First-principles data

Rb2MnFeC6N6 (Fm-3m), on the lattice of Cs2MnFeC6N6 by DFT-r2SCAN (remark: doubtful: a control may not isolate what it is meant to, or may not be quite as described) → average nearest-neighbor distance 1.557 Å, ⟨d_NN⟩ (Rb site, 24-fold coordination) 3.594 Å
Ta3Ti2W3 (Immm) by HISS → mean atomic volume 16.8 Å^3/atom
1T-niobium diselenide by DFT (LDA) → density of states within about 0.2 eV of the Fermi energy 0.525 states/eV per atom, avg. Fermi velocity v_F 5.347 10⁵ m/s, energy difference ΔE with respect to the trigonal prismatic 2H phase 18.44 meV atom⁻¹
Ag4Zn2TiGeTe8 (C2) by LC-ωPBE → computed direct band gap 5.775 eV